With r²SCAN, we obtain for SrAsO3 (space group Cm, monoclinic) a m*_DOS (electrons) of 2.5 m₀, a NC (300 K) of 9.9e+19 cm^-3, an E_CB2 − E_CB1 of 0.72 eV, a hole effective mass of 3.3 m₀, a m*_DOS,h of 12 m₀ and an effective valence band density of states (300 K) of 9.9e+20 cm^-3.